DFT results

NiBa2SeO6 [#186] / r2SCAN+U / energy of formation: -1.98 eV/atom
YZrMn2C2 [P-4m2] / r2SCAN+rVV10 / energy of formation: -0.38 eV/atom
Mg2ZrAu intermetallic [#123] / DFT-r2SCAN / energy of formation: -0.27 eV/atom
AgTiF6 [P-1] / DFT-r2SCAN / energy of formation: -2.77 eV/atom
Tm2GeTe4 [#7] / r2SCAN+rVV10 / energy of formation: -1.17 eV/atom
PbF [R-3m] / r2SCAN+rVV10 / energy of formation: -1.42 eV/atom
lanthanum copper oxide (La2Cu3O6) [#35] / r2SCAN+U+rVV10 / energy of formation: -1.87 eV/atom
aluminum vanadium oxide (AlV2O4) [#8] / r2SCAN+U / energy of formation: -2.77 eV/atom
AuGe2BO6 [#2] / DFT-r2SCAN / energy of formation: -1.67 eV/atom
OsSb2O7 [#2] / r2SCAN+rVV10 / energy of formation: -1.30 eV/atom
chalcopyrite InAgS2 / r2SCANh / energy of formation: -0.61 eV/atom
silver ruthenium sulfide (AgRuS3) [#29] / r2SCAN+rVV10 / energy of formation: -0.38 eV/atom
copper molybdenum oxide (CuMoO4) [#63] / DFT-r2SCAN / energy of formation: -1.60 eV/atom; vs experiment: CuMoO4 (P-1): formation enthalpy = -225 kcal/mol (298 K)
Mn3FeIr2 [Amm2] / DFT-r2SCAN / energy of formation: -0.31 eV/atom
PN [Pca21], no spin / r2SCAN+rVV10 / energy of formation: -0.08 eV/atom
vanadium chromium silicide (V2Cr3Si) [#156] / DFT-r2SCAN / energy of formation: -0.18 eV/atom
sodium niobium oxide (NaNbO3) [#122] / DFT-r2SCAN / energy of formation: -2.63 eV/atom; vs experiment: NaNbO3 (Pbcm): formation enthalpy = -1315.9 kJ/mol (298 K)
Ca2CuIn intermetallic [#59] / DFT-r2SCAN / energy of formation: -0.27 eV/atom
titanium rhenium oxide (TiReO4) [#65] / DFT-r2SCAN / energy of formation: -2.41 eV/atom
lanthanum cobalt antimonide (La2CoSb3) [#129] / r2SCAN+rVV10 / energy of formation: -0.91 eV/atom
Mo4MnCoNiB7N7S8Cl6 [#147] / r2SCAN+rVV10 / energy of formation: -1.20 eV/atom
rhodium niobium fluoride (RhNbF8) [#2] / r2SCAN+rVV10 / energy of formation: -2.73 eV/atom
silver indium zirconium telluride (AgInZrTe4) [#6] / r2SCAN+rVV10 / energy of formation: -0.59 eV/atom
WCu6O6F6 [#148] / DFT-r2SCAN / energy of formation: -1.52 eV/atom